DFT results

Crystal & Space group & Case & Functional & Remark & Result \\
\hline
ZrWMo2Si4 & Pmm2 & Ta substituting for W, 1 in 4 & r2SCAN & - & electronic density of states near the Fermi level (within about 0.4 eV) 0.457 states/eV per atom \\
Si6Ge3CSn2 & Cm & - & RPBE & doubtful & electronic density of states near the Fermi level (within about 0.4 eV) 0.115 states/eV per atom \\
YRuBi & F$\bar{4}$3m & neutral antisite Bi on the Ru sublattice ($\mathrm{Bi_{Ru}}$), calculated in a cell of 24 atoms & PBE & - & electronic density of states near the Fermi level (within about 0.4 eV) 0.881 states/eV per atom \\
Nb$_{3}$S$_{4}$ & P6$_{3}$/m & - & LDA & - & electronic density of states near the Fermi level (within about 0.4 eV) 0.450 states/eV per atom \\
L10 IrMn & P4/mmm & - & PBEsol & - & electronic density of states near the Fermi level (within about 0.4 eV) 1.057 states/eV per atom; maximum local spin moment 2.327 μ_B \\
Ni$_{4}$AgCuSn$_{2}$ & P4/mmm & Sb-for-Sn substitution ($\mathrm{Sb_{Sn}}$) (14-fold site), 25% Sb doping & LDA & - & electronic density of states near the Fermi level (within about 0.4 eV) 0.587 states/eV per atom \\
LiPt6Pd & P4/mmm & - & RPBE & - & electronic density of states near the Fermi level (within about 0.4 eV) 1.050 states/eV per atom \\
C14 Mg$_{2}$Y & - & Sr-for-Y substitution ($\mathrm{Sr_{Y}}$), 8.33% Sr doping & PBEsol & - & electronic density of states near the Fermi level (within about 0.4 eV) 1.075 states/eV per atom \\
MgZnSe$_{2}$ & P4/mmm & As-for-Se substitution ($\mathrm{As_{Se}}$) (next to 4 Mg and 2 Zn), substituted fraction x = 1/16 & PBE & - & electronic density of states near the Fermi level (within about 0.4 eV) 0.225 states/eV per atom \\
TiMoIr3Co3 & Pm & - & PBEsol & - & electronic density of states near the Fermi level (within about 0.4 eV) 0.889 states/eV per atom \\
W$_{4}$GeSi$_{7}$ & Amm2 & Ni-for-Si substitution ($\mathrm{Ni_{Si}}$) (site 1 of 5), substituted fraction x = 1/21 & PBEsol & - & electronic density of states near the Fermi level (within about 0.4 eV) 0.296 states/eV per atom \\
Ge7C & P3m1 & In substituting for Ge (site 5 of 7), 1 in 28 & rev-vdW-DF2 & - & electronic density of states near the Fermi level (within about 0.4 eV) 0.161 states/eV per atom \\
CoP$_{3}$ skutterudite & - & Te-for-P substitution ($\mathrm{Te_{P}}$), 8.33% Te doping & SCAN & doubtful & electronic density of states near the Fermi level (within about 0.4 eV) 0.260 states/eV per atom \\
RuCoAl$_{2}$ & R$\bar{3}$m & Zn-for-Co substitution ($\mathrm{Zn_{Co}}$), substituted fraction x = 1/8 & PBEsol & - & electronic density of states near the Fermi level (within about 0.4 eV) 0.469 states/eV per atom \\
NbMoS$_{4}$ & P$\bar{6}$m2 & - & SCAN & - & electronic density of states near the Fermi level (within about 0.4 eV) 0.348 states/eV per atom \\
NbMo2CN2 & P-6m2 & neutral C interstitial, 24-atom cell & PBE & - & electronic density of states near the Fermi level (within about 0.4 eV) 0.287 states/eV per atom \\